Computed values

crystal, symmetry, case, theory, remark, surface formation energy [J m-2]
Ca2Fe2Ge2N, C2/m, "(010) surface, 9.8 Å film", WC, doubtful: it includes the strain energy of another functional's geometry, 1.76
Au₂BaSn₂(100), No. 129, 9.5 Å film, DFT-LDA, doubtful: it includes the strain energy of another functional's geometry, 0.80
Co₄InS₈(001), No. 216, 9.6 Å film, r2SCAN meta-GGA, doubtful: it includes the strain energy of another functional's geometry, 0.31
HfN(101̄0), No. 194, 13.5 Å film, r²SCAN+D3(BJ), doubtful: it includes the strain energy of another functional's geometry, 2.60
CHfNZr(100), No. 119, 11.5 Å film, GGA-PBEsol, -, 1.72
Ag₇Pd₅(100), No. 12, 12.9 Å film, r2SCAN meta-GGA, -, 1.28
La5RuSn2, Pbam, "(010) surface, 18.7 Å film", HSE06 hybrid DFT, doubtful: it includes the strain energy of another functional's geometry, 0.84
NTi₃(101̄0), No. 167, 5.9 Å film, DFT-LDA, doubtful: it includes the strain energy of another functional's geometry, 2.70
CoIrTa(101̄0), No. 194, 14.6 Å film, GGA-PBEsol, -, 2.83
MoV₆(100), No. 12, 17.8 Å film, HSE06 hybrid DFT, doubtful: it includes the strain energy of another functional's geometry, 2.97
Ga₃NbTi₄(101), No. 140, 9.0 Å film, GGA-PBEsol, -, 2.08
Al₈Mo₂W(100), No. 12, 13.5 Å film, GGA-PBEsol, -, 2.47
CoSiZr(010), No. 11, 5.7 Å film, r2SCAN meta-GGA, -, 2.56
In₃Ni(100), No. 136, 10.1 Å film, GAM, doubtful: it includes the strain energy of another functional's geometry, 0.63
ordered LaGa₀.₅Al₂.₅(010), No. 38, 16.5 Å film, HSE06 hybrid DFT, doubtful: it includes the strain energy of another functional's geometry, 1.22
BeCd₂SeTe₂(010), No. 44, 4.3 Å film, r2SCAN meta-GGA, -, 0.26
AgNi₂Zr₂(100), No. 127, 10.5 Å film, HSE06 hybrid DFT, doubtful: it includes the strain energy of another functional's geometry, 1.92
SiGe2N4, P21/m, "(010) surface, 4.5 Å film", GGA-PBEsol, -, 2.46
Al₄Mn(110), No. 87, 4.4 Å film, DFT-LDA, doubtful: it includes the strain energy of another functional's geometry, 1.59
KPbF2Br, Cmcm, "(100) surface, 11.9 Å film", HISS, doubtful: it includes the strain energy of another functional's geometry, 0.29
BaBiHMg(112̄0), No. 156, 12.0 Å film, DFT-LDA, doubtful: it includes the strain energy of another functional's geometry, 0.70
CaRb₂S₄Zn₂(010), No. 12, 4.0 Å film, HSE06 hybrid DFT, -, 0.33
ordered Mg₀.₅Hg₀.₅Te(100), No. 31, 11.5 Å film, PET-MAD-S 1.6 (machine-learned potential), -, 0.30
EuGa4, I4/mmm, "(100) surface, 4.3 Å film", GGA-PBEsol, -, 0.90